Calculated properties

bixbyite In₂O₃ (Ia3̄, #206), Ir at the In position, charge +3, spin 3/2, on the In site with 6 O at a mean 2.18 Å, about S6 symmetry, nucleus: In with 6 O at 2.16 to 2.24 Å, 5.08 Å from the atom with the most spin, mean of 6 alike by r2SCAN on HSE06 geometries (remark: the isotropic part lacks core polarization) → isotropic ¹¹⁵In hyperfine coupling a -4.75 MHz, axial ¹¹⁵In hyperfine coupling b (A∥ = a + 2b) 0.10 MHz
Ge4Se3S (P-1), Na on Ge's site, an ordered alloy, on the 2i site with 1 S + 2 Se neighbours at a mean 2.53 Å by DD-RSH-CAM (remark: this method missed its lab check) → highest stable charge 0.00 e, lowest stable charge -1 e
a-GaZnO (Ga:Zn = 1:1), O atom (bonded to 1 Ga and 3 Zn; 3.50 Å from the defect) at an O vacancy holding one H (charge +1; as H on metal; the missing O was bonded to 1 Ga and 2 Zn; nearest metals Zn at 2.0 Å, Ga at 2.1 Å, Zn at 2.3 Å, Ga at 2.9 Å and Ga at 3.2 Å) by LAK on r2SCAN geometries (remark: such values missed their lab check; a learned potential made the glass) → quadrupole coupling C_Q of ¹⁷O -2.01 MHz
gas-phase protonolysis TS for W(NH₂)₃Cl₃ + NH₃ → W(NH₂)₄Cl₂ + HCl, step 1 of 2 on the singlet surface by ωB97X-V → H-Cl distance (bond that the reaction forms) 2.11 Å, H-Cl Mayer bond order (bond that the reaction forms) 0.13